## antiperovskite La3InO [Pm-3m, cubic], neutral missing La atom (V_La), pure-element reservoirs, 40-atom supercell
PBEsol results
energy of formation: 1.78 eV

## Nb2F5 [Im-3m], neutral F vacancy (site 2 of 2), 42-atom cell, Nb-rich
PET-MAD-S 1.6 (machine-learned potential) results
energy of formation: 1.85 eV